Simulation summary

hybrid DFT (HSE06) predicts that Zn on Si's site next to interstitial Fe in diamond cubic Si [Fd-3m] (charge 0, spin 2, about Cs symmetry, nucleus: Si with 4 Si at 2.34 to 2.36 Å, 4.81 Å from the atom with the most spin, mean of 2 alike) has a net spin on the atom (in its Voronoi cell) of 0.033 electrons, a net s spin on the atom (in its PAW sphere) of 0.003 electrons, a net p spin on the atom (in its PAW sphere) of 0.015 electrons and a net d spin on the atom (in its PAW sphere) of 0.001 electrons.